Simulation summary

With WC, we obtain for Ag3Cu3Sn2 in Pm, monoclinic a density of states within about 0.2 eV of the Fermi level of 0.253 states/eV per atom.